Task: estimate the r2SCAN+rVV10 shifted to the HSE06 gap result for CsRb(O2)Cl (space group Cm).
Answer: principal refractive index at 589 nm (41° from a) 1.51, principal index of refraction at λ = 589 nm with vibration direction 24° from c 1.52 and refractive index n_b at 589 nm 1.60